Simulation summary

Calculations on Hf2B3 in Cmcm with r2SCAN+rVV10 yield a heat of formation of -0.98 eV/atom.
Calculations on Na2MgGeTe4 in I-42m with DFT (r2SCAN) yield a crystal density of 4.50 g/cm^3, an energy relative to the most stable decomposition products of 34 meV/atom and a crystal binding energy relative to isolated atoms of 2.83 eV/atom.
With DFT (r2SCAN), we obtain for silver mercury aluminum selenide (AgHg$_2$AlSe$_4$) in I$\bar{4}$2m, No. 121 a magnetic moment of 0.00 μ_B/atom.
Calculations on BaFe$_2$Al$_9$ intermetallic in P6/mmm, No. 191 with r2SCAN, from the Fermi surface yield a direction-averaged plasma frequency of 2.46 eV.
With hybrid DFT (HSE06), we obtain for Li6Nb2O7 in P-1 a heat of formation of -2.33 eV/atom.
Calculations on gadolinium yttrium iron oxide (GdYFe$_2$O$_6$) in Pmc2$_1$, No. 26 with hybrid DFT (HSE06) yield a calculated smallest direct band-gap energy E$_g$,dir of 3.63 eV and a calculated electronic band gap E$_g$ with SOC included of 3.63 eV.
With r2SCANh, we obtain for sulvanite-type Cu$_3$NbSe$_4$ a cell volume per atom of 22.8 Å³ per atom.
With hybrid DFT (HSE06), we obtain for barium lanthanum gallium oxide (BaLaGaO$_4$) in P2$_1$2$_1$2$_1$, No. 19 a magnetic moment of 0.00 μ_B/atom.
Calculations on the (100) surface of CeRh2As2 in P4/nmm with DFT (r2SCAN) yield an E$_{surf}$ of 0.96 J/m^2.
Calculations on Th6Mn23-type Hf$_6$Co$_{23}$ with DFT (r2SCAN) yield a bulk modulus of 181 GPa.
Calculations on rock salt MnO in Fm$\bar{3}$m, No. 225 with DFT (r2SCAN) yield a crystal density of 5.48 g/cm^3 and a crystal binding energy relative to isolated atoms of 4.91 eV/atom. In experiments on it, the density is 5.37 g/cm³ (manganosite, cubic) and the cohesive energy is 915.1 kJ/mol (298 K).
With DFT (r2SCAN), we obtain for NiCu$_8$ intermetallic in I4/mmm, No. 139 a bulk modulus of 171 GPa.
Calculations on LiFeSnO4 in Imma with HSE06 (on a learned potential's structures, which DFT didn't relax again where its forces were small, with any size correction from that potential's own relaxations, and in HSE06's lattice) yield a HSE06-calculated migration energy E$_m$ of Cu_i along the easiest route of 0.444 eV.
With DFT (r2SCAN), we obtain for the (211) facet of Ho$_2$Pd$_2$In intermetallic in P4/mbm, No. 127 a WF of 3.60 eV.
Calculations on barium holmium aluminum oxide (Ba$_7$HoAl$_{16}$O$_{32}$) in P1, No. 1 with r2SCAN0 (remark: 4f moments left out; the magnetic order is undecided) yield a maximum local moment m$_{max}$ of 0.13 Bohr magnetons and a spontaneous magnetization of 0.01 T.
Calculations on CdIn$_2$SiAs$_4$ in I$\bar{4}$2m, No. 121 with hybrid DFT (HSE06) yield a calculated smallest direct band-gap energy E$_g$,dir of 0.98 eV.